Sr-doped monoclinic Hf<sub>0.5</sub>Zr<sub>0.5</sub>O<sub>2</sub> (P21/c) with Sr on 3.12% of cation sites and charge-compensating vacancies on 1.56% of O sites, clamped to the polar phase's (111) plane at 0% biaxial strain, in its own lowest orientation, one quasi-random Zr16Hf15SrO63 cell by r²SCAN+rVV10 (remark: the monoclinic phase is strongly distorted) => mean net Bader charge of Hf 2.73 e